crystal; system; theory; remark; infrared intensity (per cell, field normal to the surface) [km/mol]
(101) surface of α-cristobalite SiO2 with 4.9 Q³ silanols/nm²; "band of the rock of CH3 bonded to N (the 3rd highest in wavenumber of 4 such; 2 modes per cell) at the reacting site after the step Hf-O-H* + SiH(NMe2)3 → Hf-O-SiH(NMe2)2* + HNMe2 (earlier: HfCl4 binds at O-H and loses Cl as HCl, then H2O replaces the grafted group's Cl with OH, releasing HCl (three times)), 1.6 nm² cell"; r2SCAN+rVV10; "not checked against measurements; the product may have lower forms"; 0.0
otherwise H-covered Si(110); "band of the bend of SiH bonded to two Cl and Ge (the lower in wavenumber of 2 such; one mode per cell) at the reacting site after the step SiHCl3(g) → SiHCl2* + Cl* (at two bonded surface atoms (bare Ge and bare Ge)), 1.3 nm² cell"; rev-vdW-DF2; "not checked against measurements; the product may have lower forms"; 57
(0001)-oriented β-Si3N4 with 6.0 NH2 and 6.0 NH surface species per nm²; band of the symmetric N-H stretch of NH2 bonded to Hf and Si (one mode per cell) at the reacting site after the step N-Hf(NH2)(NMe2)2* + NH3 → N-Hf(NH2)2(NMe2)* + HNMe2 (earlier: Hf(NMe2)4 binds at N-H and loses NMe2 as HNMe2, then NH3 replaces the grafted group's NMe2 with NH2, releasing HNMe2), 1.5 nm² cell; DFT (PBEsol); "not checked against measurements; another conformer than in r2SCAN+rVV10; the product may have lower forms"; 0.2
hydroxylated monoclinic HfO2(001), with 7.6 bridging OH per nm²; "band of the bend of OH bonded to two Hf (the lower in wavenumber of 2 such; 3 modes per cell) at the reacting site before the step O-H* + O-MoO2Cl* → (O)2MoO2* + HCl (earlier: MoO2Cl2 binds at O-H and loses Cl as HCl), 1.1 nm² cell"; rev-vdW-DF2; not checked against measurements; 21
amorphous InGaZnO4 surface model (OH coverage = 6.9 nm⁻²); band of the torsion of OH bonded to Sn (one mode per cell) at the reacting site after the step O-SnMe3* + H2O → O-SnMe2(OH)* + CH4 (earlier: SnMe4 binds at O-H and loses Me as CH4), 1.2 nm² cell; r2SCAN+rVV10; "not checked against measurements; one small patch, and a learned potential made the glass; the product may have lower forms; less sure, as it couples to atoms that were held"; 29